Simulation summary

DFT (LDA) predicts that the (101) surface of t-ZrO₂ (14.7 Å thick film) has an ionization energy of 6.91 eV.
DFT-PBEsol gives the (112̄0) surface of Al₂CS (space group R3m, no. 160) (3.4 Å thick film) an ionization energy of 4.86 eV.
r2SCAN+SOC gives the (112̄0) surface of AlInNSb (space group P3m1, no. 156) (3.9 Å thick film) an ionization energy of 5.30 eV.
DFT-PBEsol predicts that the (100) surface of Cd2ZnS2Se (space group Imm2) (4.1 Å film) has an ionization energy of 5.88 eV.
DFT (LDA) gives a two-dimensional structure of AlSe (space group C2/m, no. 12) (2-layer slab) an ionization energy of 5.18 eV.
DFT-r2SCAN predicts that the (010) surface of SnGeO4 (space group Cmmm) (16.4 Å film) has an ionization energy of 7.62 eV.
DFT-PBEsol gives the (11-20) surface of In2PSb (space group R3m) (4.4 Å film) an ionization energy of 5.09 eV.
PBE+D3(BJ) predicts that the (112̄0) surface of Be₂HgCdS₄ (space group P3m1, no. 156) (7.5 Å thick film) has an ionization energy of 5.65 eV.
DFT-PBEsol predicts that a sheet of PbTiBr6 (space group R3) (4 layers) (remark: doubtful) has an ionization energy of 6.87 eV.
rSCAN gives a (001) thin film of CaO (thickness t ≈ 14 Å) an ionization energy of 4.33 eV.
DFT-PBEsol predicts that the (100) surface of ordered Hf₀.₅Ti₀.₅O₂ (space group C2/m, no. 12) (5.0 Å thick film) has an ionization energy of 5.99 eV.
revPBE predicts that the (100) surface of t-HfO₂ (7.1 Å thick film) has an ionization energy of 5.60 eV.